GGA-PBEsol predicts that wurtzite AlN alloyed with B at 8.33% of the cation sites ((0001) film at +3% biaxial strain, one quasi-random Al44B4N48 cell) (remark: not checked against measurements) has a basal-plane static dielectric constant at fixed strain of 9.38 and a static dielectric constant along c at fixed strain of 10.89.
B2GP-PLYP-D3(BJ)//ωB97X-D3(BJ) gives gaseous GaMe3(C2H4) (name: (ethylene)trimethylgallium) (remark: not checked against measurements) a vertical ionization energy of 9.14 eV, an adiabatic ionization energy of 8.09 eV, an adiabatic electron affinity EA_ad of 0.36 eV and an anion vertical electron detachment energy (VEDE) of 1.75 eV.
r²SCAN-D4//ωB97X-D3(BJ) gives the gas-phase ion-pair formation e⁻ + Ge(NHMe)4 → Ge(NHMe)3⁻ + NHMe⁺ (rearranged) + e⁻ (remark: not checked against measurements) a thermochemical threshold at 0 K of 7.75 eV.
r²SCAN gives Si replacing Mg in rutile MgF$_{2}$ a nearest-neighbour Si–F distance, charge state +2 of 1.70 Å, an off-center distance of the Si dopant, charge state +2 of 0.02 Å, a nearest-neighbour Si–F distance, charge state 0 of 2.08 Å and an off-center distance of the Si dopant, charge state 0 of 0.04 Å.
r²SCAN+rVV10//rev-vdW-DF2 predicts that the reaction SiFI3* → SiFI2* + I* on Ni/Si-terminated NiSi(111) (remark: the same calculation in rev-vdW-DF2 missed its lab check) has an activation barrier relative to the adsorbed reactant of 0.24 eV and a TS energy vs. gas-phase reactant of -0.53 eV.
DD-RSH-CAM predicts that Re on Sn's site in rutile SnO2 (space group P42/mnm) (remark: spin-orbit coupling matters here, and is left out; less sure for a partly filled d or f shell; the host's gap may be too wide) has a (2+/3+) CTL above the VBM of 0.99 eV, a (2+/3+) CTL below the CBM of 3.15 eV, a (1+/2+) CTL above the VBM of 2.36 eV, a (1+/2+) CTL below the CBM of 1.78 eV, a (0/1+) CTL above the VBM of 3.04 eV and a (0/1+) CTL below the CBM of 1.10 eV.
r²SCAN gives an In atom (bonded to 5 O; 2.24 Å from the defect) at an O vacancy (charge +2; the missing O was bonded to 1 In and 2 Zn; nearest metals In at 2.2 Å, Zn at 2.4 Å, Zn at 2.5 Å, Ga at 2.7 Å and Ga at 2.8 Å) in glassy InGaZnO$_{4}$ (remark: such values missed their lab check, which had only other elements; a learned potential made the glass; the sign means little, as η is near 1) a C_Q (e²qQ/h) of ¹¹⁵In of 207 MHz and an electric field gradient asymmetry parameter of 0.95.
transition-state theory on rev-vdW-DF2//r²SCAN+rVV10 gives dichlorobis(cyclopentadienyl)hafnium adsorbed on model SiOCH: methylated a-SiO$_{2}$, 2.8 Si-CH$_{3}$ nm⁻², 1.4 OH nm⁻² (1.45 nm² cell) (remark: not checked against measurements; one patch of a glass that a learned potential made; the slab may have a lower form) an Arrhenius E$_{des}$ for intact molecular desorption at 250 °C of 0.71 eV, a log10(k$_{des}$/s⁻¹) for molecular desorption at 150 °C of 9.9, a log10(k$_{des}$/s⁻¹) for molecular desorption at 250 °C of 11.5 and a log10(k$_{des}$/s⁻¹) for molecular desorption at 350 °C of 12.6.